NbPtPb (space group #189) by DFT (LDA) → mean density of states in a window of roughly ±0.2 eV centred on E_F 1.057 states/eV per atom
Ga2Al2NAs3 (space group #115), (001) biaxial strain, ε = +1.5% by DFT (r2SCAN) → 50th-percentile optical transition energy 4.806 eV, strain energy E_s 3.820 meV atom⁻¹, mean biaxial stress (tension positive) 2.052 GPa
Cd3PbS4 (space group #221) by PET-MAD-S 1.6 (machine-learned potential) → Hill shear modulus 31.82 GPa, Young's modulus E in the Hill approximation 82.22 GPa, c11 120.2 GPa, c12 38.62 GPa, c44 26.92 GPa, Poisson's ratio from the Hill-averaged bulk and shear moduli 0.292
Ta2Co2Al (space group #127), (001) biaxial strain, ε = +1.5% by DFT (LDA) (remark: doubtful) → strain energy E_s 5.112 meV atom⁻¹
Se (space group #166), pressure: 1.5 GPa by SCAN+rVV10 (remark: doubtful: the result may have an error that comes from the set-up or the analysis) → reflectance (589 nm) 44.59 %, n(589 nm) 2.971, 589 nm extinction coefficient 2.383 [experimental value: Se (red amorphous) at ambient pressure: refractive index = 2.92]
WHf2Se3Te3 (space group #8), pressure: 4 GPa by rVV10 → incompressibility 60 GPa
LaCoZn3 (space group #221), pressure: 15 GPa by DFT (LDA) → computed band gap 0.00 eV
InAl5PAs5 (space group #156) by DFT (r2SCAN) → E_f -0.57 eV atom⁻¹
RuAgCu2 (space group #10) by OFR2 → volume 13.4 Å³/atom
ordered BaZn3.5Cd0.5 (space group #115) by PET-OMat-S (machine-learned potential) (remark: doubtful: it relaxed to a cell whose proportions differ from the given one's by over 8%) → incompressibility 38 GPa
Zr2P2Te (space group #71) by PET-OMat-S (machine-learned potential) → volume 25.3 Å³/atom
KBiSe2 (space group #127) by AM05 → mean density of states in a window of roughly ±0.2 eV centred on E_F 0.535 states/eV per atom